Computed values

[PBE+D3] Bi2SbAsS4I4 [Pm] (remark: doubtful: it includes the strain energy of another functional's geometry): energy relative to the composition-weighted average of BiSbS2I2 and BiAsS2I2 in their Pmc21 forms = 1.405 meV atom⁻¹